Calculated properties

GaAs (gallium(III) arsenide), As self-interstitial, charge 0, spin 1/2, about Cs symmetry, nucleus: As with 3 Ga at 2.35 to 2.73 Å and 1 As at 2.38 Å, part of the defect and with the most spin / DD-PBE0 on HSE06 geometries (remark: the isotropic part lacks core polarization) / isotropic part of the ⁷⁵As hyperfine interaction: -48.4 MHz / axial hyperfine interaction parameter b for ⁷⁵As (where A∥ = a + 2b): 132 MHz